## Np2Rb3S6Sc (C2/m)
r2SCAN+rVV10 results
calculated band gap with spin-orbit coupling: 0.30 eV

## BaIrO2 (Cmcm)
r²SCAN results
quadrupole coupling size (Ir): 206 MHz
highest NQR line (Ir): 111 MHz

## NpO6OsPb (P-31c)
r2SCAN+U results
field gradient Vzz (Os): -3.79 ×10²¹ V/m²
field gradient's asymmetry (Os): 0.62
quadrupole coupling size (Os): 78.8 MHz
highest NQR line (Os): 41.9 MHz

## Y2O2(CN2) (P63/mmc), electrons
HSE06 + spin-orbit coupling results
highest power factor over relaxation time (with a coefficient of at least 100 microvolt per K, 600 K): 11 ×10¹⁰ W/(m K² s)

## NiO2 (R-3m), holes
HSE06 + spin-orbit coupling results
Seebeck coefficient at 900 K (doping 1e+18 per cm³): 842 μV/K
Seebeck coefficient at 900 K (doping 1e+19 per cm³): 644 μV/K
Seebeck coefficient at 900 K (doping 1e+20 per cm³): 445 μV/K
Seebeck coefficient at 900 K (doping 1e+21 per cm³): 248 μV/K

## MnO8Se2Zn (I-4m2)
r2SCAN + spin-orbit coupling results
magnetic anisotropy constant: 0.012 MJ/m³

## La8Ir3Te4Se (R-3m), 193Ir Mössbauer spectrum
r2SCAN+rVV10 results
quadrupole splitting (Ir): -1.39 mm/s
field gradient Vzz (Ir): -8.74 ×10²¹ V/m²
field gradient's asymmetry (Ir): 0.43

## AgAlF6Zn (P-31c), indium dopant on a zinc site (InZn)
r2SCAN with HSE06 band edges results
remark: further charges may be stable
classical barrier to nonradiative capture (hole capture at charge -1): 0.47 eV

## Fe5Ta (Cmmm)
r2SCAN + spin-orbit coupling results
magnetic anisotropy constant: 1.12 MJ/m³
magnetic anisotropy energy: 0.10 meV per magnetic atom
magnetic anisotropy field: 1.7 T
magnetic hardness parameter: 0.71
bound on the energy product: 552 kJ/m³

## Bi2In2PSr2 (C2/m)
r2SCAN+rVV10 results
daylight through a 10 nm film: 32 %

## GeMnO4Zn (Pnma)
r2SCAN + spin-orbit coupling results
orbital moments (spins along a, Mn): 0.002 μB
orbital moments (spins along c, Mn): 0.002 μB

## O6Sr3W (R-3), vanadium dopant on a tungsten site, Wyckoff position 3a at (0, 0, 0), chemical potentials most favourable to the defect
r2SCAN with HSE06 band edges results
remark: further charges may be stable
formation energy with Fermi level in mid gap: 1.76 eV